First-principles data

AlGa<sub>2</sub>InSe<sub>4</sub> (space group P3m1), Zn at the Al position (next to 1 In and 3 Se), 1 of 6 replaced by rVV10 → theoretical widest gap near the Fermi level 0.235 eV, theoretical gap between filled and empty levels 0.000 eV
Ag<sub>4</sub>Cu<sub>3</sub> (space group I4mm), (100) surface plane, 4.2 Å thick layer by EAM (force field) → surface energy 1.16 J/m²
Se<sub>3</sub>Sn<sub>2</sub> (space group P-3m1), ultrathin sheet, layer number N = 1 by rVV10 → cleavage energy 0.46 J/m²
FeSi-type RuSi (space group P213), Zn substituting for Si, 1 in 16 by DFT-HSE06 (remark: doubtful: it includes the strain energy of another functional's geometry) → substitution energy 2.01 eV
Au<sub>2</sub>Nb (space group Cmcm), (001) surface plane, 4.8 Å thick layer by r2SCAN+SOC → work function 4.72 eV
CHfZr (space group P3m1), (11-20) surface plane, 8.2 Å thick layer by r2SCAN+SOC (remark: doubtful: it includes the strain energy of another functional's geometry) → surface energy 2.43 J/m²
Al<sub>3</sub>Sc<sub>3</sub>Si<sub>2</sub>Zn (space group P-62m), (10-10) surface plane, 17.4 Å thick layer by DFT-PBEsol → work function 3.43 eV
HSe<sub>2</sub>Ta (space group R3m), neutral missing H atom, supercell size: 28 atoms by M08-SO (remark: doubtful: the moment doesn't fit the electron count, so bands are partly filled on this k-mesh) → theoretical widest gap near the Fermi level 0.656 eV, theoretical gap between filled and empty levels 0.000 eV, net spin moment of the cell 0.750 μB, largest spin moment on one atom 0.199 μB